Relaxed structures from a DFT study of GaEt3 adsorbed on bare Cu2O(111)

They can include metastable forms and reference structures, such as a clean host or a free molecule. Learned potentials proposed many of the starting structures, and made any amorphous part.

A slab (C6Cu64GaH15O32), relaxed in r2SCAN+rVV10 with the first 48 atoms held:
118
Lattice="11.9648 0 0 -5.9824 10.3618 0 0 0 30" pbc="T T F"
O 3.5 1.739 5
O 9.482 1.739 5
O 0.509 6.92 5
O 6.491 6.92 5
Cu -1.04 2.603 5.627
Cu 4.942 2.603 5.627
Cu -4.031 7.784 5.627
Cu 1.951 7.784 5.627
Cu 3.378 0.077 5.687
Cu 9.361 0.077 5.687
Cu 2.124 2.662 5.716
Cu 8.107 2.662 5.716
Cu 0.387 5.258 5.687
Cu 6.369 5.258 5.687
Cu -0.867 7.843 5.716
Cu 5.116 7.843 5.716
O 0.505 3.472 6.111
O 6.487 3.472 6.111
O -2.486 8.653 6.111
O 3.496 8.653 6.111
Cu -2.011 4.684 6.224
Cu 3.971 4.684 6.224
Cu -5.002 9.865 6.224
Cu 0.98 9.865 6.224
O -0.15 0.395 7.472
O 5.833 0.395 7.472
O -3.141 5.576 7.472
O 2.841 5.576 7.472
Cu 0.05 3.676 7.914
Cu 6.032 3.676 7.914
Cu -2.941 8.857 7.914
Cu 3.041 8.857 7.914
Cu 1.334 1.229 8.211
Cu 4.325 1.218 8.158
Cu 7.316 1.229 8.211
Cu 10.307 1.218 8.158
Cu -1.658 6.41 8.211
Cu 1.334 6.399 8.158
Cu 4.325 6.41 8.211
Cu 7.316 6.399 8.158
Cu 2.772 3.872 8.253
Cu 8.754 3.872 8.253
Cu -0.219 9.053 8.253
Cu 5.763 9.053 8.253
O 2.842 2.11 8.836
O 8.824 2.11 8.836
O -0.149 7.291 8.836
O 5.833 7.291 8.836
O 5.744 3.892 9.747
O -3.341 8.978 9.734
O 2.765 9.107 9.735
O -0.183 3.592 9.761
Cu -1.805 9.908 10.239
Cu 1.25 4.652 10.301
Cu 7.331 4.707 10.294
Cu 5.71 2.172 10.431
Cu -1.631 4.525 10.439
Cu 4.24 4.777 10.363
Cu -3.199 7.241 10.373
Cu 2.745 7.368 10.387
Cu 1.253 9.98 10.361
Cu 4.268 9.876 10.533
Cu -0.209 1.905 10.574
Cu -4.808 9.759 10.587
Cu 2.809 1.835 10.659
Cu 8.686 2.213 10.652
Cu -0.173 7.016 10.656
Cu 5.72 7.196 10.661
O 5.683 0.415 10.979
O -3.082 5.506 11.014
O 2.708 5.622 10.979
O 11.709 0.241 11.437
Cu 2.614 4.42 12.442
Cu -0.601 9.549 12.377
O 2.886 1.414 12.471
O 8.535 2.305 12.482
O -0.119 6.686 12.485
O 5.545 7.109 12.497
Cu 8.514 0.457 12.595
Cu 7.901 5.344 12.635
Cu 4.03 8.156 12.566
Cu 10.28 2.828 12.807
Cu 1.191 7.931 12.786
Cu 1.394 2.397 12.926
Cu 0.058 4.897 12.873
Cu 7.235 7.717 12.902
Cu -3.038 9.969 12.858
Cu 4.178 2.631 12.96
Cu 6.956 3.096 12.973
Cu 5.484 5.338 12.998
Cu -1.683 7.519 12.973
O 2.545 9.068 13.205
Cu 11.172 0.146 13.281
O -0.071 3.233 13.534
O -3.17 8.31 13.576
O 5.42 3.685 13.711
H 2.837 6.457 14.383
H -4.378 10.332 14.9
H 7.234 0.402 14.997
Ga 3.453 9.535 14.978
H -0.386 1.481 15.094
H 8.965 2.319 15.131
C 11.451 0.398 15.216
H 4.963 7.473 15.288
C 2.965 6.66 15.457
H 6.709 8.99 15.604
C -5.183 10.079 15.596
C 8.067 0.413 15.713
C 3.992 7.767 15.7
H 1.975 6.918 15.845
H 3.262 5.712 15.916
C 8.491 1.852 16.001
H 10.784 0.349 16.09
H 7.638 2.477 16.279
H 1.128 0.035 16.592
H 1.689 10.311 16.624
H 9.213 1.906 16.819
H 4.149 7.899 16.776

A slab (C6Cu64GaH15O32), relaxed in r2SCAN+rVV10 with the first 48 atoms held:
118
Lattice="11.9648 0 0 -5.9824 10.3618 0 0 0 30" pbc="T T F"
O 3.5 1.739 5
O 9.482 1.739 5
O 0.509 6.92 5
O 6.491 6.92 5
Cu -1.04 2.603 5.627
Cu 4.942 2.603 5.627
Cu -4.031 7.784 5.627
Cu 1.951 7.784 5.627
Cu 3.378 0.077 5.687
Cu 9.361 0.077 5.687
Cu 2.124 2.662 5.716
Cu 8.107 2.662 5.716
Cu 0.387 5.258 5.687
Cu 6.369 5.258 5.687
Cu -0.867 7.843 5.716
Cu 5.116 7.843 5.716
O 0.505 3.472 6.111
O 6.487 3.472 6.111
O -2.486 8.653 6.111
O 3.496 8.653 6.111
Cu -2.011 4.684 6.224
Cu 3.971 4.684 6.224
Cu -5.002 9.865 6.224
Cu 0.98 9.865 6.224
O -0.15 0.395 7.472
O 5.833 0.395 7.472
O -3.141 5.576 7.472
O 2.841 5.576 7.472
Cu 0.05 3.676 7.914
Cu 6.032 3.676 7.914
Cu -2.941 8.857 7.914
Cu 3.041 8.857 7.914
Cu 1.334 1.229 8.211
Cu 4.325 1.218 8.158
Cu 7.316 1.229 8.211
Cu 10.307 1.218 8.158
Cu -1.658 6.41 8.211
Cu 1.334 6.399 8.158
Cu 4.325 6.41 8.211
Cu 7.316 6.399 8.158
Cu 2.772 3.872 8.253
Cu 8.754 3.872 8.253
Cu -0.219 9.053 8.253
Cu 5.763 9.053 8.253
O 2.842 2.11 8.836
O 8.824 2.11 8.836
O -0.149 7.291 8.836
O 5.833 7.291 8.836
O 5.742 3.955 9.73
O -0.241 3.752 9.752
O -3.223 8.971 9.755
O 2.742 8.976 9.752
Cu 1.261 9.929 10.342
Cu 5.745 2.236 10.417
Cu 1.251 4.627 10.449
Cu 7.263 4.748 10.437
Cu -4.713 9.832 10.448
Cu -1.738 9.904 10.361
Cu -0.24 2.029 10.45
Cu -1.714 4.634 10.46
Cu 4.239 4.746 10.47
Cu -3.189 7.264 10.481
Cu 2.754 7.27 10.485
Cu 4.245 9.8 10.475
Cu 8.67 1.959 10.646
Cu 2.876 2.022 10.654
Cu -0.194 7.148 10.655
Cu 5.804 7.306 10.661
O 5.731 0.478 10.956
O 11.727 0.307 11.144
O -3.179 5.536 11.155
O 2.713 5.542 11.165
O 2.91 1.944 12.484
O 8.527 1.853 12.473
O -0.215 6.974 12.485
O 5.815 7.365 12.494
Cu -0.092 9.9 12.581
Cu 1.258 2.737 12.701
Cu 10.119 2.756 12.7
Cu -0.209 5.147 12.687
Cu 4.367 3.022 12.82
Cu 7.116 2.967 12.844
Cu 4.19 8.149 12.85
Cu 8.463 0.056 12.896
Cu 2.93 0.151 12.903
Cu 5.82 5.568 12.87
Cu -1.655 8.02 12.94
Cu -4.545 8.17 12.892
Cu 0.206 0.145 12.969
Cu 8.616 5.136 12.983
Cu 2.592 5.153 12.982
Cu 1.272 7.935 12.975
O -0.292 3.452 13.403
O 5.755 3.911 13.555
O 2.701 8.788 13.643
O -3.064 8.87 13.651
H 11.127 0.933 14.309
H -2.181 5.463 14.334
H 2.419 4.246 14.441
H 8.071 4.937 14.848
H 2.703 6.059 14.81
H -5.433 10.147 14.785
C -0.145 0.602 15.125
C -2.826 5.047 15.16
C 2.297 5.098 15.188
H 0.345 6.03 15.214
H 1.614 1.842 15.335
H 9.236 2.888 15.279
Ga -0.267 3.551 15.441
C 9.726 3.756 15.737
C 0.86 5.194 15.703
H 11.14 0.085 15.806
C 0.605 1.776 15.759
H 3.017 4.771 15.941
H -2.837 5.882 15.863
H 0.747 1.583 16.825
H 9.486 3.699 16.803
H 0.885 5.452 16.767

The free adsorbate (C6GaH15), relaxed in r2SCAN+rVV10:
22
C6GaH15
Ga -0.001 0.001 -0.022
C -1.174 -2.715 -0.215
C 0.154 -1.959 -0.173
H -1.033 -3.796 -0.308
H -1.761 -2.543 0.689
H -1.791 -2.395 -1.057
H 0.75 -2.174 -1.068
H 0.773 -2.31 0.661
C -1.767 2.365 0.232
C -1.778 0.854 0
H -1.185 2.884 -0.533
H -2.772 2.795 0.221
H -1.318 2.619 1.195
H -2.388 0.349 0.757
H -2.266 0.615 -0.953
C 2.941 0.342 0.056
C 1.622 1.112 0.093
H 3.013 -0.369 0.882
H 3.042 -0.236 -0.865
H 3.81 1.002 0.121
H 1.58 1.845 -0.721
H 1.55 1.713 1.008

A slab (C6Cu64GaH15O32), relaxed in r2SCAN+rVV10 with the first 48 atoms held:
118
Lattice="11.9648 0 0 -5.9824 10.3618 0 0 0 30" pbc="T T F"
O 3.5 1.739 5
O 9.482 1.739 5
O 0.509 6.92 5
O 6.491 6.92 5
Cu -1.04 2.603 5.627
Cu 4.942 2.603 5.627
Cu -4.031 7.784 5.627
Cu 1.951 7.784 5.627
Cu 3.378 0.077 5.687
Cu 9.361 0.077 5.687
Cu 2.124 2.662 5.716
Cu 8.107 2.662 5.716
Cu 0.387 5.258 5.687
Cu 6.369 5.258 5.687
Cu -0.867 7.843 5.716
Cu 5.116 7.843 5.716
O 0.505 3.472 6.111
O 6.487 3.472 6.111
O -2.486 8.653 6.111
O 3.496 8.653 6.111
Cu -2.011 4.684 6.224
Cu 3.971 4.684 6.224
Cu -5.002 9.865 6.224
Cu 0.98 9.865 6.224
O -0.15 0.395 7.472
O 5.833 0.395 7.472
O -3.141 5.576 7.472
O 2.841 5.576 7.472
Cu 0.05 3.676 7.914
Cu 6.032 3.676 7.914
Cu -2.941 8.857 7.914
Cu 3.041 8.857 7.914
Cu 1.334 1.229 8.211
Cu 4.325 1.218 8.158
Cu 7.316 1.229 8.211
Cu 10.307 1.218 8.158
Cu -1.658 6.41 8.211
Cu 1.334 6.399 8.158
Cu 4.325 6.41 8.211
Cu 7.316 6.399 8.158
Cu 2.772 3.872 8.253
Cu 8.754 3.872 8.253
Cu -0.219 9.053 8.253
Cu 5.763 9.053 8.253
O 2.842 2.11 8.836
O 8.824 2.11 8.836
O -0.149 7.291 8.836
O 5.833 7.291 8.836
O 5.74 3.957 9.73
O -0.249 3.747 9.751
O -3.223 8.975 9.754
O 2.737 8.961 9.753
Cu -1.726 9.919 10.331
Cu -0.224 2.023 10.448
Cu 5.765 2.238 10.417
Cu 4.23 4.753 10.448
Cu 4.241 9.813 10.434
Cu 1.271 9.91 10.369
Cu -1.724 4.635 10.453
Cu 1.24 4.613 10.457
Cu 7.256 4.738 10.462
Cu -3.211 7.269 10.486
Cu 2.729 7.253 10.482
Cu -4.713 9.808 10.483
Cu 8.671 2.002 10.648
Cu 2.884 1.969 10.653
Cu -0.201 7.137 10.654
Cu 5.768 7.301 10.66
O 5.76 0.479 10.953
O 11.722 0.299 11.139
O -3.188 5.54 11.167
O 2.699 5.527 11.159
O 2.96 1.852 12.482
O 8.562 1.919 12.476
O -0.246 6.949 12.483
O 5.684 7.361 12.492
Cu -0.349 9.884 12.572
Cu 1.358 2.745 12.686
Cu 10.211 2.712 12.712
Cu -0.272 5.123 12.691
Cu 4.373 2.967 12.848
Cu 7.117 3.01 12.816
Cu -4.652 8.141 12.846
Cu 3.042 0.05 12.88
Cu 8.549 0.128 12.905
Cu 5.674 5.565 12.871
Cu 4.077 8.157 12.89
Cu 11.288 0.136 12.963
Cu 2.871 5.136 12.989
Cu 8.895 5.129 12.979
Cu -1.727 7.922 12.961
Cu 1.19 7.995 12.951
O -0.2 3.425 13.404
O 5.738 3.908 13.557
O -3.154 8.779 13.623
O 2.597 8.85 13.66
H 0.376 0.91 14.309
H 1.695 5.446 14.34
H 9.065 4.219 14.438
H 3.41 4.922 14.847
H -3.18 6.032 14.812
H 4.968 10.12 14.768
C -0.319 0.571 15.119
C 2.342 5.025 15.162
C -2.779 5.068 15.189
H -0.826 5.997 15.224
H 2.245 2.865 15.251
H 9.88 1.798 15.353
Ga -0.214 3.521 15.442
C 1.76 3.727 15.726
C -1.344 5.16 15.71
H 0.357 0.043 15.795
C 10.895 1.738 15.765
H 8.462 4.742 15.939
H 2.351 5.854 15.873
H 10.767 1.542 16.833
H 2.009 3.655 16.788
H -1.37 5.415 16.774

A slab (C6Cu64GaH15O32), relaxed in r2SCAN+rVV10 with the first 48 atoms held:
118
Lattice="11.9648 0 0 -5.9824 10.3618 0 0 0 30" pbc="T T F"
O 3.5 1.739 5
O 9.482 1.739 5
O 0.509 6.92 5
O 6.491 6.92 5
Cu -1.04 2.603 5.627
Cu 4.942 2.603 5.627
Cu -4.031 7.784 5.627
Cu 1.951 7.784 5.627
Cu 3.378 0.077 5.687
Cu 9.361 0.077 5.687
Cu 2.124 2.662 5.716
Cu 8.107 2.662 5.716
Cu 0.387 5.258 5.687
Cu 6.369 5.258 5.687
Cu -0.867 7.843 5.716
Cu 5.116 7.843 5.716
O 0.505 3.472 6.111
O 6.487 3.472 6.111
O -2.486 8.653 6.111
O 3.496 8.653 6.111
Cu -2.011 4.684 6.224
Cu 3.971 4.684 6.224
Cu -5.002 9.865 6.224
Cu 0.98 9.865 6.224
O -0.15 0.395 7.472
O 5.833 0.395 7.472
O -3.141 5.576 7.472
O 2.841 5.576 7.472
Cu 0.05 3.676 7.914
Cu 6.032 3.676 7.914
Cu -2.941 8.857 7.914
Cu 3.041 8.857 7.914
Cu 1.334 1.229 8.211
Cu 4.325 1.218 8.158
Cu 7.316 1.229 8.211
Cu 10.307 1.218 8.158
Cu -1.658 6.41 8.211
Cu 1.334 6.399 8.158
Cu 4.325 6.41 8.211
Cu 7.316 6.399 8.158
Cu 2.772 3.872 8.253
Cu 8.754 3.872 8.253
Cu -0.219 9.053 8.253
Cu 5.763 9.053 8.253
O 2.842 2.11 8.836
O 8.824 2.11 8.836
O -0.149 7.291 8.836
O 5.833 7.291 8.836
O 5.726 3.915 9.741
O -3.335 8.947 9.739
O 2.777 9.124 9.737
O -0.179 3.598 9.758
Cu 1.251 4.649 10.317
Cu 7.325 4.69 10.294
Cu -1.802 9.871 10.254
Cu 5.709 2.188 10.41
Cu -1.643 4.497 10.447
Cu 4.228 4.811 10.358
Cu -3.19 7.21 10.385
Cu 2.736 7.399 10.418
Cu 1.258 9.99 10.358
Cu -0.198 1.892 10.517
Cu 2.907 1.834 10.648
Cu 8.581 2.117 10.647
Cu -4.785 9.759 10.59
Cu 4.267 9.873 10.576
Cu -0.18 7.032 10.659
Cu 5.638 7.287 10.662
O 5.668 0.427 10.941
O -3.091 5.471 11.029
O 2.688 5.643 10.983
O 11.734 0.26 11.429
Cu -0.502 9.605 12.404
O 3.037 1.474 12.466
O 8.406 2.197 12.477
Cu 2.674 4.502 12.483
O -0.157 6.685 12.486
O 5.446 7.281 12.5
Cu 10.176 2.751 12.585
Cu 7.811 5.466 12.601
Cu 8.364 0.367 12.776
Cu 1.47 2.389 12.758
Cu 0.022 4.889 12.786
Cu 7.178 7.837 12.847
Cu 3.888 8.225 12.772
Cu -1.708 7.574 12.936
Cu 1.147 7.917 12.882
Cu -2.992 10.033 12.864
Cu 4.25 2.746 12.987
Cu 6.921 3.162 12.958
Cu 5.426 5.512 13.012
Cu 11.385 0.289 13.302
O -0.109 3.144 13.305
O 2.416 9.047 13.433
O -3.203 8.37 13.53
O 5.442 3.863 13.728
H 9.601 3.759 14.892
H 1.992 4.16 14.999
H 6.374 8.415 15.007
H 4.208 9.65 14.988
Ga -0.407 2.162 15.06
H 8.465 1.449 15.153
C 5.136 10.203 15.193
H 2.097 1.649 15.392
C 9.878 3.033 15.67
C 6.251 9.273 15.675
H -4.744 9.767 15.731
C 1.372 2.278 15.921
H 10.8 0.458 16.049
C 8.689 2.128 15.983
C 1.876 3.72 16
H 7.781 2.704 16.184
H -1.83 3.638 16.547
H 2.854 3.789 16.485
H 1.185 4.365 16.548
H 6.021 8.87 16.667
H 8.876 1.503 16.86
H 1.284 1.851 16.926

A slab (C6Cu64GaH15O32), relaxed in r2SCAN+rVV10 with the first 48 atoms held:
118
Lattice="11.9648 0 0 -5.9824 10.3618 0 0 0 30" pbc="T T F"
O 3.5 1.739 5
O 9.482 1.739 5
O 0.509 6.92 5
O 6.491 6.92 5
Cu -1.04 2.603 5.627
Cu 4.942 2.603 5.627
Cu -4.031 7.784 5.627
Cu 1.951 7.784 5.627
Cu 3.378 0.077 5.687
Cu 9.361 0.077 5.687
Cu 2.124 2.662 5.716
Cu 8.107 2.662 5.716
Cu 0.387 5.258 5.687
Cu 6.369 5.258 5.687
Cu -0.867 7.843 5.716
Cu 5.116 7.843 5.716
O 0.505 3.472 6.111
O 6.487 3.472 6.111
O -2.486 8.653 6.111
O 3.496 8.653 6.111
Cu -2.011 4.684 6.224
Cu 3.971 4.684 6.224
Cu -5.002 9.865 6.224
Cu 0.98 9.865 6.224
O -0.15 0.395 7.472
O 5.833 0.395 7.472
O -3.141 5.576 7.472
O 2.841 5.576 7.472
Cu 0.05 3.676 7.914
Cu 6.032 3.676 7.914
Cu -2.941 8.857 7.914
Cu 3.041 8.857 7.914
Cu 1.334 1.229 8.211
Cu 4.325 1.218 8.158
Cu 7.316 1.229 8.211
Cu 10.307 1.218 8.158
Cu -1.658 6.41 8.211
Cu 1.334 6.399 8.158
Cu 4.325 6.41 8.211
Cu 7.316 6.399 8.158
Cu 2.772 3.872 8.253
Cu 8.754 3.872 8.253
Cu -0.219 9.053 8.253
Cu 5.763 9.053 8.253
O 2.842 2.11 8.836
O 8.824 2.11 8.836
O -0.149 7.291 8.836
O 5.833 7.291 8.836
O 5.736 3.959 9.729
O -0.233 3.743 9.753
O -3.227 8.975 9.754
O 2.73 8.979 9.751
Cu -1.731 9.927 10.318
Cu -0.218 2.018 10.447
Cu 5.743 2.243 10.425
Cu 1.253 4.63 10.445
Cu 7.266 4.735 10.445
Cu 4.231 4.757 10.447
Cu -3.198 7.255 10.446
Cu 4.24 9.822 10.433
Cu 1.262 9.924 10.379
Cu -1.708 4.621 10.467
Cu 2.728 7.273 10.486
Cu -4.713 9.812 10.479
Cu 8.631 2.067 10.649
Cu 2.853 1.951 10.653
Cu -0.219 7.146 10.656
Cu 5.739 7.329 10.657
O 5.748 0.485 10.967
O 11.727 0.297 11.144
O -3.173 5.537 11.141
O 2.714 5.543 11.161
O 2.9 1.813 12.484
O 8.488 2.042 12.478
O -0.27 6.971 12.488
O 5.653 7.408 12.489
Cu -0.472 9.88 12.565
Cu 1.317 2.726 12.718
Cu 10.187 2.73 12.679
Cu -0.2 5.138 12.656
Cu 4.275 2.984 12.835
Cu 7.013 3.102 12.812
Cu 2.98 0.018 12.916
Cu 8.511 0.241 12.87
Cu 5.696 5.62 12.897
Cu -4.65 8.065 12.92
Cu 1.161 8.05 12.907
Cu 4.049 8.234 12.855
Cu 11.201 0.232 12.955
Cu 2.601 5.112 12.98
Cu 8.351 5.586 12.984
Cu -1.77 7.894 13.011
O -0.24 3.446 13.39
O 5.608 3.957 13.562
O 2.56 8.946 13.588
O -3.181 8.76 13.7
H 9.018 4.321 14.227
H 0.268 0.95 14.33
H 1.613 5.505 14.392
H 3.316 4.89 14.846
H 4.85 10.175 14.782
H -3.435 5.988 14.868
C 11.524 0.623 15.136
C 9.042 5.017 15.103
H -1.009 6.029 15.06
C 2.269 5.039 15.19
H 9.76 1.858 15.344
H 2.118 2.887 15.347
Ga -0.332 3.58 15.428
C -1.494 5.212 15.61
H 0.227 0.102 15.825
C 10.773 1.802 15.76
C 1.634 3.774 15.774
H 8.382 4.529 15.822
H 2.329 5.87 15.897
H -1.525 5.545 16.652
H 10.641 1.62 16.831
H 1.842 3.734 16.847

A slab (C6Cu64GaH15O32), relaxed in r2SCAN+rVV10 with the first 48 atoms held:
118
Lattice="11.9648 0 0 -5.9824 10.3618 0 0 0 30" pbc="T T F"
O 3.5 1.739 5
O 9.482 1.739 5
O 0.509 6.92 5
O 6.491 6.92 5
Cu -1.04 2.603 5.627
Cu 4.942 2.603 5.627
Cu -4.031 7.784 5.627
Cu 1.951 7.784 5.627
Cu 3.378 0.077 5.687
Cu 9.361 0.077 5.687
Cu 2.124 2.662 5.716
Cu 8.107 2.662 5.716
Cu 0.387 5.258 5.687
Cu 6.369 5.258 5.687
Cu -0.867 7.843 5.716
Cu 5.116 7.843 5.716
O 0.505 3.472 6.111
O 6.487 3.472 6.111
O -2.486 8.653 6.111
O 3.496 8.653 6.111
Cu -2.011 4.684 6.224
Cu 3.971 4.684 6.224
Cu -5.002 9.865 6.224
Cu 0.98 9.865 6.224
O -0.15 0.395 7.472
O 5.833 0.395 7.472
O -3.141 5.576 7.472
O 2.841 5.576 7.472
Cu 0.05 3.676 7.914
Cu 6.032 3.676 7.914
Cu -2.941 8.857 7.914
Cu 3.041 8.857 7.914
Cu 1.334 1.229 8.211
Cu 4.325 1.218 8.158
Cu 7.316 1.229 8.211
Cu 10.307 1.218 8.158
Cu -1.658 6.41 8.211
Cu 1.334 6.399 8.158
Cu 4.325 6.41 8.211
Cu 7.316 6.399 8.158
Cu 2.772 3.872 8.253
Cu 8.754 3.872 8.253
Cu -0.219 9.053 8.253
Cu 5.763 9.053 8.253
O 2.842 2.11 8.836
O 8.824 2.11 8.836
O -0.149 7.291 8.836
O 5.833 7.291 8.836
O 5.744 3.977 9.727
O -0.25 3.762 9.752
O -3.221 8.958 9.756
O 2.74 8.97 9.753
Cu -1.728 9.906 10.335
Cu -0.225 2.025 10.425
Cu 5.758 2.253 10.405
Cu 1.249 4.628 10.446
Cu 4.245 9.817 10.436
Cu 1.269 9.921 10.361
Cu -1.731 4.641 10.461
Cu 4.238 4.776 10.454
Cu 7.257 4.752 10.476
Cu -3.202 7.259 10.51
Cu 2.732 7.267 10.49
Cu -4.707 9.804 10.483
Cu 2.913 1.96 10.648
Cu 8.623 2.01 10.643
Cu -0.183 7.143 10.655
Cu 5.771 7.344 10.662
O 5.749 0.489 10.933
O 11.729 0.306 11.132
O -3.188 5.537 11.208
O 2.704 5.541 11.169
O 2.978 1.856 12.477
O 8.5 1.95 12.472
O -0.2 6.963 12.486
O 5.696 7.459 12.495
Cu 1.357 2.74 12.589
Cu 10.173 2.746 12.604
Cu -0.271 9.91 12.57
Cu -0.222 5.144 12.715
Cu 4.358 3.013 12.825
Cu 7.069 3.065 12.787
Cu 3.076 0.059 12.884
Cu 8.466 0.152 12.9
Cu 5.662 5.659 12.85
Cu -4.621 8.189 12.859
Cu 4.104 8.264 12.924
Cu 11.304 0.278 12.967
Cu -2.926 5.071 13.002
Cu 2.697 5.082 12.988
Cu -1.68 7.946 12.956
Cu 1.228 8.007 12.982
O -0.213 3.41 13.318
O 5.702 3.994 13.516
O -3.106 8.791 13.631
O 2.604 8.898 13.699
H 0.437 0.759 14.417
H 1.613 5.265 14.377
H 10.543 0.974 14.497
H 8.738 4.118 14.601
H -2.162 5.646 14.627
H 3.343 4.834 14.914
C -0.446 1.025 15.054
H 2.361 2.68 15.203
C -2.66 4.849 15.234
C 2.27 4.839 15.198
Ga -0.153 3.034 15.276
C 1.767 3.472 15.672
H 8.535 5.373 15.806
H 2.183 5.628 15.948
H 5.312 9.408 15.974
C -1.627 4.124 16.1
C 11.456 0.089 16.257
H 1.955 3.383 16.747
H -1.149 4.869 16.744
H 0.422 0.137 16.826
H 9.796 3.452 16.775
H 10.643 0.377 16.926

A slab (C6Cu64GaH15O32), relaxed in r2SCAN+rVV10 with the first 48 atoms held:
118
Lattice="11.9648 0 0 -5.9824 10.3618 0 0 0 30" pbc="T T F"
O 3.5 1.739 5
O 9.482 1.739 5
O 0.509 6.92 5
O 6.491 6.92 5
Cu -1.04 2.603 5.627
Cu 4.942 2.603 5.627
Cu -4.031 7.784 5.627
Cu 1.951 7.784 5.627
Cu 3.378 0.077 5.687
Cu 9.361 0.077 5.687
Cu 2.124 2.662 5.716
Cu 8.107 2.662 5.716
Cu 0.387 5.258 5.687
Cu 6.369 5.258 5.687
Cu -0.867 7.843 5.716
Cu 5.116 7.843 5.716
O 0.505 3.472 6.111
O 6.487 3.472 6.111
O -2.486 8.653 6.111
O 3.496 8.653 6.111
Cu -2.011 4.684 6.224
Cu 3.971 4.684 6.224
Cu -5.002 9.865 6.224
Cu 0.98 9.865 6.224
O -0.15 0.395 7.472
O 5.833 0.395 7.472
O -3.141 5.576 7.472
O 2.841 5.576 7.472
Cu 0.05 3.676 7.914
Cu 6.032 3.676 7.914
Cu -2.941 8.857 7.914
Cu 3.041 8.857 7.914
Cu 1.334 1.229 8.211
Cu 4.325 1.218 8.158
Cu 7.316 1.229 8.211
Cu 10.307 1.218 8.158
Cu -1.658 6.41 8.211
Cu 1.334 6.399 8.158
Cu 4.325 6.41 8.211
Cu 7.316 6.399 8.158
Cu 2.772 3.872 8.253
Cu 8.754 3.872 8.253
Cu -0.219 9.053 8.253
Cu 5.763 9.053 8.253
O 2.842 2.11 8.836
O 8.824 2.11 8.836
O -0.149 7.291 8.836
O 5.833 7.291 8.836
O -3.44 9.044 9.726
O 2.871 9.116 9.749
O -0.175 3.492 9.764
O 5.774 3.87 9.757
Cu -1.837 9.881 10.2
Cu 1.225 4.62 10.267
Cu 7.362 4.714 10.279
Cu 4.26 4.767 10.341
Cu -3.226 7.3 10.34
Cu 1.313 9.929 10.339
Cu 5.744 2.133 10.411
Cu -1.583 4.519 10.393
Cu 2.785 7.36 10.361
Cu 4.487 9.99 10.416
Cu -5.023 9.912 10.523
Cu -0.187 1.7 10.595
Cu 2.788 1.782 10.643
Cu 8.781 2.197 10.648
Cu -0.128 7.029 10.661
Cu 5.806 7.189 10.66
O 5.705 0.353 10.896
O -3.028 5.543 10.936
O 2.705 5.598 10.928
Cu 2.636 4.305 12.324
Cu -0.578 9.505 12.306
O 2.93 1.329 12.439
Cu 4.212 8.236 12.375
Cu 11.551 0.189 12.497
Cu 8.711 0.419 12.502
O 8.673 2.269 12.479
O -0.027 6.71 12.491
O 5.658 7.059 12.492
Cu 8.024 5.306 12.592
Cu 1.312 7.961 12.702
Cu 1.392 2.289 12.829
Cu -1.534 2.733 12.783
Cu 0.118 4.901 12.81
Cu 4.238 2.553 12.857
Cu 7.064 3.044 12.89
Cu 5.595 5.271 12.913
Cu 7.337 7.663 12.921
Cu -3.014 9.903 12.874
Cu -1.607 7.496 13.003
O 2.713 9.055 13.153
O 0.034 3.245 13.507
O 5.495 3.602 13.59
O -3.093 8.268 13.64
H 2.924 6.32 13.995
O 5.162 10.02 14.342
H 6.655 0.281 14.354
H 1.531 1.094 14.841
H -5.085 9.075 15.041
Ga 3.434 9.304 14.975
C 2.862 6.389 15.093
H 8.773 1.37 15.281
H 1.812 6.582 15.336
C 6.864 0.348 15.433
H 4.834 7.228 15.367
C 6.165 9.848 15.356
H 3.11 5.394 15.479
C 3.799 7.47 15.635
C 8.367 0.446 15.709
C 0.908 0.77 15.682
H 6.316 1.221 15.801
H 0.206 1.575 15.903
H 0.437 9.822 15.891
H 5.678 9.471 16.266
H 1.57 0.62 16.538
H 3.761 7.472 16.729
H 8.542 0.51 16.788
